DFT results

harmonic transition-state theory on optB88-vdW//rev-vdW-DF2 gives CH2CHCCH* dissociation to CHCHCCH* + H* at the (211) surface of rhodium (remark: the same calculation in rev-vdW-DF2 missed its lab check on barriers) a log10 of the forward rate coefficient in s⁻¹ at 200 °C of 8.1, a log10 of the forward rate coefficient in s⁻¹ at 300 °C of 9.0, a log10 of the forward rate coefficient in s⁻¹ at 400 °C of 9.7, a log10 kb (s⁻¹ per site, unit coverages) at 300 °C of 7.9 and a log10 of the reaction probability per gas-surface collision at 300 °C of 0.0.
harmonic transition-state theory on optB88-vdW//rev-vdW-DF2 gives the reaction IrO(CH2CHCHCH2)* → Ir(CH2CHCHCH2)* + O* on Ir(211) (remark: the same calculation in rev-vdW-DF2 missed its lab check on barriers; the barrier may be far too high, as the path may not begin at the reactant's lowest pose) a log10 of the forward rate coefficient in s⁻¹ at 200 °C of 6.3, a log10 of the forward rate coefficient in s⁻¹ at 300 °C of 7.5, a log10 of the forward rate coefficient in s⁻¹ at 400 °C of 8.3 and a log10 kb (s⁻¹ per site, unit coverages) at 300 °C of 1.4.
harmonic transition-state theory on rev-vdW-DF2 gives CH3N(CH2)CH3* dissociation to CH3N(CH2)CH2* + H* at the (110) surface of molybdenum (remark: this method missed its lab check on barriers) a log10 of the forward rate coefficient in s⁻¹ at 200 °C of 7.5, a log10 of the forward rate coefficient in s⁻¹ at 300 °C of 8.4, a log10 of the forward rate coefficient in s⁻¹ at 400 °C of 9.1 and a log10 kb (s⁻¹ per site, unit coverages) at 300 °C of 2.9.
harmonic transition-state theory on RPBE//rev-vdW-DF2 gives the reaction of Al(N(CH3)2)3* with TaBr5* to form Al(N(CH3)2)3Br* and TaBr4* on Al-terminated Al3Ta(110) a 200 °C forward rate constant per site at unit coverages, log10(k/s⁻¹) of 0.3, a 300 °C forward rate constant per site at unit coverages, log10(k/s⁻¹) of 2.6, a 400 °C forward rate constant per site at unit coverages, log10(k/s⁻¹) of 4.2 and a log10 kb (s⁻¹ per site, unit coverages) at 300 °C of -0.7.
harmonic transition-state theory on RPBE//rev-vdW-DF2 predicts that the decomposition of adsorbed HCHO to adsorbed HCO and adsorbed H on the silicon-terminated (10-11) face of hexagonal MoSi2 has a log10 of the forward rate coefficient in s⁻¹ at 200 °C of 1.8, a log10 of the forward rate coefficient in s⁻¹ at 300 °C of 3.7, a log10 of the forward rate coefficient in s⁻¹ at 400 °C of 5.1, a log10 kb (s⁻¹ per site, unit coverages) at 300 °C of 7.2 and a log10 of the reaction probability per gas-surface collision at 300 °C of -2.5.
harmonic transition-state theory on r2SCAN+rVV10//rev-vdW-DF2 predicts that the reaction Ni(Me-amd)* → Ni* + Me-amd* on Al/Ni-terminated NiAl(110) precovered with 4.3 CN per nm² (0.94 nm² cell, Me-amd: N,N'-dimethylacetamidinate) (remark: the same calculation in rev-vdW-DF2 missed its lab check on clean surfaces' barriers; the surface itself rearranges; the saddle has no imaginary mode on a rigid slab; the layer rearranges into a higher form than its reference, and a lower one may exist; the search may have missed a lower arrangement of the layer) has a log10 of the forward rate coefficient in s⁻¹ at 200 °C of 9.8, a log10 of the forward rate coefficient in s⁻¹ at 300 °C of 10.2 and a log10 of the forward rate coefficient in s⁻¹ at 400 °C of 10.5.
harmonic transition-state theory on rev-vdW-DF2 gives the step in which adsorbed NH2 and adsorbed O react to give adsorbed NH and adsorbed OH on Ni/Si-terminated NiSi(111) (remark: this method missed its lab check on barriers; no saddle was found on the path) a 200 °C forward rate constant per site at unit coverages, log10(k/s⁻¹) of 5.7, a 300 °C forward rate constant per site at unit coverages, log10(k/s⁻¹) of 6.8, a 400 °C forward rate constant per site at unit coverages, log10(k/s⁻¹) of 7.6 and a log10 kb (s⁻¹ per site, unit coverages) at 300 °C of 9.6.
harmonic transition-state theory on optB88-vdW//rev-vdW-DF2 predicts that the elementary step cyclo[CH(SiH2)CHCHCHCH]_ads → cyclo[CH(SiH)CHCHCHCH]_ads + H_ads at the Si-terminated NiSi2(111) surface (remark: the same calculation in rev-vdW-DF2 missed its lab check on barriers; the saddle has no imaginary mode on a rigid slab; the barrier may be too low, as DFT didn't follow the whole path) has a log10 of the forward rate coefficient in s⁻¹ at 200 °C of 2.3, a log10 of the forward rate coefficient in s⁻¹ at 300 °C of 4.1, a log10 of the forward rate coefficient in s⁻¹ at 400 °C of 5.4 and a log10 kb (s⁻¹ per site, unit coverages) at 300 °C of 4.8.
harmonic transition-state theory on optB88-vdW//rev-vdW-DF2 predicts that the reaction Ru(C6H6)(chd)* → Ru(chd)* + C6H6* on Ru(0001) precovered with 3.8 NH per nm² (1.59 nm² cell, chd: 1,3-cyclohexadiene) (remark: the same calculation in rev-vdW-DF2 missed its lab check on clean surfaces' barriers; the path may rise further; only an estimate, as no saddle converged; may be too fast, as any rise to the separated fragments isn't counted) has a log10 of the forward rate coefficient in s⁻¹ at 200 °C of 3.4, a log10 of the forward rate coefficient in s⁻¹ at 300 °C of 5.0 and a log10 of the forward rate coefficient in s⁻¹ at 400 °C of 6.1.
harmonic transition-state theory on RPBE//rev-vdW-DF2 predicts that the dissociation of adsorbed Ti(NH3)Cl4 into adsorbed Ti(NH3)Cl3 and Cl on the N/Ti-terminated TiN(100) surface has a log10 of the forward rate coefficient in s⁻¹ at 200 °C of 2.9, a log10 of the forward rate coefficient in s⁻¹ at 300 °C of 4.6 and a log10 of the forward rate coefficient in s⁻¹ at 400 °C of 5.7.
harmonic transition-state theory on r2SCAN+rVV10//rev-vdW-DF2 gives the dissociation of adsorbed AlHCl into adsorbed AlCl and H on the Al/Ir-terminated IrAl(110) surface (remark: the same calculation in rev-vdW-DF2 missed its lab check on barriers; a bond is so stretched that an adsorbate may be little more than its pieces) a log10 of the forward rate coefficient in s⁻¹ at 200 °C of 12.0, a log10 of the forward rate coefficient in s⁻¹ at 300 °C of 12.2 and a log10 of the forward rate coefficient in s⁻¹ at 400 °C of 12.4.
harmonic transition-state theory on rev-vdW-DF2 predicts that the reaction HI* + O* → OH* + I* on Al-terminated γ-TiAl(110) (remark: this method missed its lab check on barriers) has a 200 °C forward rate constant per site at unit coverages, log10(k/s⁻¹) of 11.1, a 300 °C forward rate constant per site at unit coverages, log10(k/s⁻¹) of 11.2 and a 400 °C forward rate constant per site at unit coverages, log10(k/s⁻¹) of 11.3.
harmonic transition-state theory on r2SCAN+rVV10//rev-vdW-DF2 predicts that CH2NC* → CH2* + CN* on Ni-terminated δ-Ni2Si(100) (lattice parameters b < a < c) (remark: the same calculation in rev-vdW-DF2 missed its lab check on barriers) has a log10 of the forward rate coefficient in s⁻¹ at 200 °C of 6.0, a log10 of the forward rate coefficient in s⁻¹ at 300 °C of 7.2, a log10 of the forward rate coefficient in s⁻¹ at 400 °C of 8.0 and a log10 kb (s⁻¹ per site, unit coverages) at 300 °C of 2.5.
harmonic transition-state theory on RPBE//rev-vdW-DF2 predicts that CH3NHCH2* dissociation to CH3NHCH* + H* at the (111) surface of nickel has a log10 of the forward rate coefficient in s⁻¹ at 200 °C of 7.4, a log10 of the forward rate coefficient in s⁻¹ at 300 °C of 8.4, a log10 of the forward rate coefficient in s⁻¹ at 400 °C of 9.1 and a log10 kb (s⁻¹ per site, unit coverages) at 300 °C of 7.9.
harmonic transition-state theory on optB88-vdW//rev-vdW-DF2 gives the dissociation of adsorbed CHCNCH into adsorbed CHNCC and H on the Al/Co-terminated CoAl(110) surface (remark: the same calculation in rev-vdW-DF2 missed its lab check on barriers) a log10 of the forward rate coefficient in s⁻¹ at 200 °C of 2.6, a log10 of the forward rate coefficient in s⁻¹ at 300 °C of 4.5, a log10 of the forward rate coefficient in s⁻¹ at 400 °C of 5.9 and a log10 kb (s⁻¹ per site, unit coverages) at 300 °C of 6.0.
harmonic transition-state theory on r2SCAN+rVV10//rev-vdW-DF2 gives the reaction Mo(NH3)Cl4* → Mo(HCl)(NH2)Cl3* on Mo/N-terminated β-Mo2N(001) (remark: the same calculation in rev-vdW-DF2 missed its lab check on barriers; may include the slab's own magnetism) a log10 of the forward rate coefficient in s⁻¹ at 200 °C of -2.1, a log10 of the forward rate coefficient in s⁻¹ at 300 °C of 0.4, a log10 of the forward rate coefficient in s⁻¹ at 400 °C of 2.1 and a lg(k_rev/s⁻¹) at 300 °C of 10.4.
harmonic transition-state theory on optB88-vdW//rev-vdW-DF2 gives the reaction CoCl* → Co* + Cl* on Co/Si-terminated CoSi(100) precovered with 15.4 Si per nm² (simulation cell of 1.17 nm² in the surface plane) (remark: the same calculation in rev-vdW-DF2 missed its lab check on clean surfaces' barriers; the surface itself rearranges; the layer rearranges into a higher form than its reference, and a lower one may exist) a log10 of the forward rate coefficient in s⁻¹ at 200 °C of 13.0, a log10 of the forward rate coefficient in s⁻¹ at 300 °C of 13.0, a log10 of the forward rate coefficient in s⁻¹ at 400 °C of 12.9 and a log10 kb (s⁻¹ per site, unit coverages) at 300 °C of 1.7.
harmonic transition-state theory on optB88-vdW//rev-vdW-DF2 predicts that the reaction Ta(NH3)Br2* → TaBr2* + NH3* on N-terminated ε-TaN(10-11) (remark: the same calculation in rev-vdW-DF2 missed its lab check on barriers) has a log10 of the forward rate coefficient in s⁻¹ at 200 °C of 6.1, a log10 of the forward rate coefficient in s⁻¹ at 300 °C of 7.2, a log10 of the forward rate coefficient in s⁻¹ at 400 °C of 7.9 and a log10 kb (s⁻¹ per site, unit coverages) at 300 °C of 4.5.
harmonic transition-state theory on RPBE//rev-vdW-DF2 predicts that the reaction C2H4* → 2 CH2* on Si-terminated C54-TiSi2(111) has a log10 of the forward rate coefficient in s⁻¹ at 200 °C of 1.5, a log10 of the forward rate coefficient in s⁻¹ at 300 °C of 3.6, a log10 of the forward rate coefficient in s⁻¹ at 400 °C of 5.1, a log10 kb (s⁻¹ per site, unit coverages) at 300 °C of 6.3 and a log10 of the reaction probability per gas-surface collision at 300 °C of -12.7.
harmonic transition-state theory on r2SCAN+rVV10//rev-vdW-DF2 predicts that the reaction AlH(MeCp)* → AlH* + (MeCp)* on Al/Sc-terminated Al3Sc(111) (remark: the same calculation in rev-vdW-DF2 missed its lab check on barriers) has a log10 of the forward rate coefficient in s⁻¹ at 200 °C of 6.4, a log10 of the forward rate coefficient in s⁻¹ at 300 °C of 7.6, a log10 of the forward rate coefficient in s⁻¹ at 400 °C of 8.5 and a log10 kb (s⁻¹ per site, unit coverages) at 300 °C of 5.1.
harmonic transition-state theory on RPBE//rev-vdW-DF2 gives the elementary step RuCl2(CO)* + * → RuCl(CO)* + Cl* on RuAl(100) with Al termination a log10 of the forward rate coefficient in s⁻¹ at 200 °C of 11.9, a log10 of the forward rate coefficient in s⁻¹ at 300 °C of 12.1, a log10 of the forward rate coefficient in s⁻¹ at 400 °C of 12.2 and a log10 kb (s⁻¹ per site, unit coverages) at 300 °C of 6.2.
harmonic transition-state theory on RPBE//rev-vdW-DF2 predicts that Co(CO)3(NO)* dissociation to Co(CO)3* and NO* on Si-precovered, Si-terminated CoSi2(111) (16.1 added atoms/nm²) (simulation cell of 1.12 nm² in the surface plane) (remark: the reactant is unbound in this method, so this means little) has a log10 of the forward rate coefficient in s⁻¹ at 200 °C of 4.1, a log10 of the forward rate coefficient in s⁻¹ at 300 °C of 5.7 and a log10 of the forward rate coefficient in s⁻¹ at 400 °C of 6.8.